Computed values

r2SCAN+rVV10 run on cubic CoSi2 (111) grown on cubic ScAs (100) finished: work of separation = 1.42 J/m², shortest distance across = 2.39 Å, contact potential = 0.855 eV
r2SCAN+rVV10 run on hexagonal La (0001) grown on bcc Mo (110), coincidence cell 3 finished: work of separation = 3.12 J/m², shortest distance across = 2.76 Å, contact potential = -1.33 eV
DFT-PBEsol run on inverse perovskite Ca3SnO finished: bulk modulus = 60 GPa
r2SCAN+rVV10 with HSE06 band edges run on I4/mmm Sr2ZnN2(001) on Fm-3m GeTe(100) finished: valence offset (film less substrate) = 0.00353 eV, conduction offset (film less substrate) = 1.34 eV